Simulation summary

r2SCAN predicts that InGa2AlP4 [P-42m] has a volume of 21.6 Å³/atom.
HSE06 predicts that Cs2PbTe2 [Ibam] ((001)-plane biaxial strain: -2.4%) has a lattice constant a of 8.257 Å, a lattice constant b of 15.25 Å, a lattice constant c of 8.003 Å, a density of 4.799 g/cm³, a mean distance to the nearest neighbour of 3.390 Å and a shortest distance from Te to its first shell of neighbours of 3.140 Å.
PBEsol predicts that Nb3MoAs6 [Cm] (at 9 GPa) has a volume of 16.9 Å³/atom.
PBEsol predicts that Ba2CaTaO6 [C2/m] (+1% equibiaxial strain in (001), other strain components zero) has a density of states within about 0.2 eV of the Fermi level of 0.977 states/eV per atom, an energy relative to the unstrained cell of 1.953 meV/atom and a mean in-plane stress, positive in tension of 2.341 GPa.